Simulation summary

Ag2Cu3Ru4 [Imm2, No. 44]; PBEsol; density: 11.14 g/cc; ⟨d_NN⟩: 2.579 Å; unit cell dimension a: 3.831 Å; lattice constant b: 8.017 Å; lattice parameter c: 7.872 Å; average nearest-neighbor distance at the 12-coordinate Ru site: 2.671 Å